Calculated properties

near-interfacial Si-site C in the SiO2/4H-SiC(11-20) system, at a depth of 2.1 Å in amorphous SiO2 from interface 2, 4-fold coordinated by O; HISS (remark: one site in one model; shallow levels aren't counted; includes a wider rearrangement of the stack; its rebonding leaves an atom further out short of a bond; involves a charge that breaks a bond of the interface's own; its depth differs with its charge); stable charge state at the VBM of 4H-SiC 2 e; stable charge state at the CBM of 4H-SiC -2 e